Calculated properties

At the r²SCAN with HSE06 band edges level, interstitial O in rhombohedral Ca3SiO5 (R3m) (in the growth that favours it most) (remark: further charges may be stable; The perfect crystal gains by a distortion that a defect or a carrier set off in another calculation, so it is probably unstable at 0 K, and these numbers are for the undistorted form) shows an E_form at the VBM (q = 0) of 1.51 eV, an E_form at the VBM (q = -1) of 3.83 eV and an E_form at the VBM (q = -2) of 5.67 eV.
According to r²SCAN with HSE06 band edges, an In-on-vanadium antisite defect in InVO4-V (Δμ at the growth limit of lowest defect ΔHf) (remark: further charges may be stable) has an E_form at the VBM (q = -1) of 5.16 eV and an E_form at the VBM (q = -2) of 6.13 eV.
At the r²SCAN with HSE06 band edges level, Sb on Sn's site in Ca2SnO4 (Pbam) (in the growth that favours it most) (remark: further charges may be stable) shows an E_form at the VBM (q = +1) of -3.42 eV and an E_form at the VBM (q = -1) of 4.95 eV.
According to r²SCAN with HSE06 band edges, a Mg-on-Sn antisite defect in tetragonal Mg2SnGeP4 (No. 82) (Δμ at the growth limit of lowest defect ΔHf) has an E_form at the VBM (q = -1) of 3.05 eV and an E_form at the VBM (q = -2) of 3.79 eV.